Calculated properties

Calculations on Al1 Ga1 N1 Sb1 (P3m1) with PET-OMat-S (machine-learned potential) yield a formation enthalpy of -0.07 eV atom⁻¹. With PBE, we obtain for Hf1 Si4 Ti2 Zr1 (Pmmm) (remark: doubtful: it includes the strain energy of another functional's geometry) a formation enthalpy of -0.49 eV atom⁻¹. Calculations on Ca3 F3 N1 (Pm-3m) with PBE yield a formation enthalpy of -2.80 eV atom⁻¹. With PBE, we obtain for Pb2MnHgO4 (P4/mmm) a formation enthalpy of -1.11 eV atom⁻¹. Calculations on Cd4SeTe3 (R-3m) with PET-MAD-S 1.6 (machine-learned potential) yield a formation enthalpy of -0.46 eV atom⁻¹. Calculations on Bi2 Br1 I1 O2 (P4mm) with PBE+D3 yield a formation enthalpy of -1.23 eV atom⁻¹. Calculations on C1 N2 Nb2 Ta1 (Cm) with AM05 yield a formation enthalpy of -1.09 eV atom⁻¹. Calculations on Ge2 O8 Pb1 Si1 (C2) with MACE-MPA-0 (machine-learned potential) yield a formation enthalpy of -1.81 eV atom⁻¹. With AM05, we obtain for a 2D sheet of Pd2 Se1 Te1 a formation enthalpy of -0.13 eV atom⁻¹. Calculations on Li2 O6 Ti1 W1 (P4/mmm) with r²SCAN+rVV10 (remark: doubtful: it includes the strain energy of another functional's geometry) yield a formation enthalpy of -2.59 eV atom⁻¹. With r²SCAN+rVV10, we obtain for Cr2 Pb2 Te5 (P-3m1) (remark: doubtful: it includes the strain energy of another functional's geometry) a formation enthalpy of -0.36 eV atom⁻¹. Calculations on Se5 Sn3 Ta1 Te3 (Pm) with PBE+D3(BJ) yield a formation enthalpy of -0.20 eV atom⁻¹.